- amorphous SiO2 with 4.1 OH/nm², band of the torsion of CH3 bonded to C (mixed with the skeletal bend at Hf bonded to three N and O; 2 modes per cell) at the reacting site after the step O-H* + Hf(NEtMe)4 → O-Hf(NEtMe)3* + HNEtMe, in-plane cell area of 1.5 nm²: rev-vdW-DF2 (remark: not checked against measurements; one small patch, and a learned potential made the glass; the product may have lower forms; less sure, as it couples to atoms that were held) infrared intensity (per cell, field normal to the surface) 4.4 km/mol
- clean Si(111)-2×2 with adatoms, band of the antisymmetric deformation of GeH3 bonded to Si (2 modes per cell) at the reacting site after the step GeH4(g) → GeH3* + H* (at an adatom and the nearest rest atom (bare Si and bare Si)), in-plane cell area of 1.5 nm²: rev-vdW-DF2 (remark: not checked against measurements; the product may have lower forms) infrared intensity (per cell, field normal to the surface) 0.1 km/mol
- NH2/NH-terminated β-Si3N4(0001) (6.0 NH2 nm⁻², 6.0 NH nm⁻²), band of the antisymmetric N-H stretch of NH2 bonded to Si (one mode per cell) at the reacting site before the step N-HfCl3* + NH3 → N-HfCl2(NH2)* + HCl (earlier: HfCl4 binds at N-H and loses Cl as HCl), in-plane cell area of 1.5 nm²: rev-vdW-DF2 (remark: not checked against measurements) infrared intensity (per cell, field normal to the surface) 1.3 km/mol